Computed values

[LAK + Landauer transport] Ni at the Σ3(112)[1-10] symmetric tilt GB in fcc Al, interstitial, 2.56 solute atoms per nm² (remark: the same calculation in r2SCAN missed its lab check on pure metals' clean boundaries; the solute changed the boundary's structure; may not be converged): excess specific resistance relative to the clean boundary = 0.147 fΩ m², Sharvin-corrected specific resistance = 0.498 fΩ m², 1 − T̄ (T̄ = mean electron transmission probability) = 40.8 %, specific Landauer conductance (per unit area) = 0.8205 ×10¹⁵ S/m²